DFT results

* a-InGaZnO<sub>4</sub> (cooling rate 3 K/ps), Ga atom (bonded to 5 O; 3.14 Å from the defect) at an O vacancy holding two H (charge +2; as one H on metal and a hydroxyl; the missing O was bonded to 3 In and 1 Zn; nearest metals In at 2.1 Å, In at 2.1 Å, In at 2.6 Å, Zn at 2.7 Å and Ga at 3.2 Å): DFT-r2SCAN (remark: such values missed their lab check; a learned potential made the glass; the sign means little, as η is near 1) quadrupole coupling C_Q of ⁷¹Ga -16.7 MHz, field-gradient asymmetry η 0.90
* methylated amorphous SiO2 (a model of SiOCH), with 2.8 Si-CH3 and 1.4 OH per nm², reaction O-[C3H9Si]* + Ru(acac)2(CO)2 → O-Ru(acac)(CO)2* + [C3H9Si]acac (Ru(acac)2(CO)2 = bis(acetylacetonato)dicarbonylruthenium) at a full inhibitor layer of (dimethylamino)trimethylsilane (bound by SiMe3(NMe2) + H* → SiC3H9* + C2H7N; 0.7 per nm²), 1.45 nm² cell, gas at 10 Pa: transition-state theory on r2SCAN+rVV10 (remark: not checked against measurements; one patch of a glass that a learned potential made; the slab may have a lower form; with estimated vibrations) log10 of the prefactor of the reaction from the adsorbed state in s⁻¹ (250 °C) 11.7, log10 of the rate constant of the reaction from the adsorbed state in s⁻¹ (250 °C) -20.3
* Ru (P6<sub>3</sub>/mmc, No. 194), unsupported nanowire of diameter 0.86 nm with its axis along [10-10], made, 20 atoms per unit cell, T = 300 K, transport along the wire axis: PBEsol on rescaled r2SCAN geometries (remark: not checked against measurements; functionals differ widely on its moments) ballistic conductance 6.36 G₀, ballistic conductance per cross-sectional area 0.864 ×10¹⁵ S/m², ratio to the bulk's ballistic conductance per area 0.609, ratio to the bulk's conductivity (at the same constant relaxation time) 0.185, share of the ballistic conductance in the majority spin channel 53 %